r2SCAN+rVV10 gives CsKWS4 (space group P21/m) a d_NN(W–S) of 2.19 angstrom, a d_NN(K–S) of 3.19 angstrom and a d_NN(Cs–S) of 3.55 angstrom.
r2SCAN+rVV10 predicts that cotunnite-type lead(II) bromide (space group Pnma) has a d_NN(Pb–Br) of 2.97 angstrom.
r2SCAN+U gives Ca3Fe7Si6O24 (space group P1) a d_NN(Si–O) of 1.64 angstrom, a d_NN(Fe–O) of 1.99 angstrom and a d_NN(Ca–O) of 2.35 angstrom.
r2SCAN+rVV10 gives CeGdGa2I2 (space group P3m1) a minimum Ga–Ga interatomic distance of 2.53 angstrom, a d_NN(Gd–Ga) of 2.98 angstrom, a d_NN(Ce–Ga) of 3.04 angstrom, a d_NN(Gd–I) of 3.16 angstrom and a d_NN(Ce–I) of 3.24 angstrom.
r²SCAN predicts that Ca2Mg4Zn3 (space group C2/m) has a minimum Zn–Zn interatomic distance of 2.55 angstrom, a d_NN(Mg–Zn) of 2.71 angstrom, a minimum Mg–Mg interatomic distance of 2.76 angstrom and a d_NN(Ca–Zn) of 3.14 angstrom.
r²SCAN gives CaAlSi2 (space group Pnma) a minimum Si–Si interatomic distance of 2.33 angstrom, a d_NN(Al–Si) of 2.49 angstrom and a d_NN(Ca–Si) of 3.00 angstrom.
r²SCAN gives SrLaMg2 (space group Fm-3m) a d_NN(La–Mg) of 3.54 angstrom and a d_NN(Sr–Mg) of 3.54 angstrom.
r²SCAN gives Sr4AgAu (space group P4/mmm) a d_NN(Sr–Au) of 3.31 angstrom and a d_NN(Sr–Ag) of 3.37 angstrom.